DFT results

With PET-MAD-S 1.6 (machine-learned potential), we obtain for CaAg$_{2}$S$_{2}$ [#164] a volume of 20.9 Å³ per atom. With PET-OMat-S+D3(BJ) (machine-learned potential), we obtain for ScSbSe$_{3}$ [#11] a volume of 25.6 Å³ per atom. With r²SCAN, we obtain for ordered KBa$_{0.5}$Sr$_{0.5}$I$_{3}$ [#146] a volume of 50.6 Å³ per atom. Calculations on ordered AgGaSe$_{0.5}$S$_{0.5}$Te [#5] with HSE yield a volume of 27.0 Å³ per atom. Calculations on Fr$_{3}$CsPt$_{2}$H$_{4}$ [#38] (+3% isotropic strain within the (100) plane) with r²SCAN yield a volume of 28.9 Å³ per atom. Calculations on TaOCl$_{2}$Br [#12] with vdW-DF-C09 yield a volume of 22.8 Å³ per atom. Calculations on SrPtGe$_{3}$ [#107] (at p = 5 GPa) with r²SCAN yield a volume of 19.6 Å³ per atom. Calculations on GeH$_{3}$Cl [#36] (at p = 6 GPa) with rev-vdW-DF2 yield a volume of 12.1 Å³ per atom. Calculations on ordered Ga$_{0.5}$Al$_{1.5}$NSb [#115] with r²SCAN yield a volume of 18.4 Å³ per atom. Calculations on ordered Pd$_{3}$In$_{1.5}$Ga$_{0.5}$Ti [#65] with r2SCAN+SOC yield a volume of 16.4 Å³ per atom. With PET-OMat-S (machine-learned potential), we obtain for NaBaSb [P4/nmm] a volume of 36.2 Å³ per atom. With GGA-PBEsol, we obtain for MgCaTe2 [P4/mmm] a volume of 28.8 Å³ per atom. Calculations on Ca$_{3}$Bi$_{2}$ [#148] with GGA-PBEsol yield a volume of 33.4 Å³ per atom. Calculations on Ag4OBrI [I4mm] with HSE yield a volume of 21.9 Å³ per atom. Calculations on HfRuN$_{2}$ [#51] with r2SCAN+SOC yield a volume of 10.7 Å³ per atom. With HSE, we obtain for Ag$_{2}$CdSiS$_{2}$Se$_{2}$ [#42] a volume of 24.1 Å³ per atom. With r²SCAN, we obtain for CaCdCu4O6 [Pmm2] (+3% biaxial strain in the (100) plane) a volume of 12.5 Å³ per atom. With MS-PBEl, we obtain for BaSrZnAg [#216] a volume of 32.8 Å³ per atom. With GGA-PBEsol, we obtain for LiCuGa$_{2}$Se$_{2}$S$_{2}$ [#5] (+2.4% isotropic strain within the (010) plane) a volume of 20.7 Å³ per atom. With SevenNet-0 (machine-learned potential), we obtain for Al3BSb2As2 [Amm2] a volume of 23.5 Å³ per atom. With DFT-LDA, we obtain for Zr4HfRu [P4/mmm] a volume of 19.7 Å³ per atom. Calculations on Y3AlSb4 [R3m] with r²SCAN yield a volume of 38.5 Å³ per atom. With PET-OMat-S (machine-learned potential), we obtain for Ta$_{2}$V$_{3}$Mn [#166] a volume of 14.7 Å³ per atom. With r²SCAN, we obtain for BaGeAs2O8 [C2/m] a volume of 14.0 Å³ per atom. Calculations on Si$_{4}$C$_{3}$Ge [#25] with r²SCAN yield a volume of 12.3 Å³ per atom. Calculations on RbPtH2 [Cmcm] with OFR2 yield a volume of 19.6 Å³ per atom. Calculations on V2Ir3Mg [P4/mmm] with GGA-PBEsol yield a volume of 14.0 Å³ per atom. With GGA-PBEsol, we obtain for HfNb$_{2}$WP$_{4}$ [#25] a volume of 15.6 Å³ per atom. With GGA-PBEsol, we obtain for BeTe [F-43m] a volume of 22.0 Å³ per atom. Calculations on ordered WSe$_{1.25}$Te$_{0.75}$ [#156] with r2SCAN+rVV10+SOC yield a volume of 22.4 Å³ per atom. Calculations on PtCu$_{2}$ [#139] with DFT-LDA yield a volume of 12.2 Å³ per atom. With PET-MAD-S 1.6 (machine-learned potential), we obtain for Fr$_{6}$H$_{2}$BrCl$_{3}$ [#8] (-1.5% isotropic strain within the (100) plane) a volume of 39.9 Å³ per atom.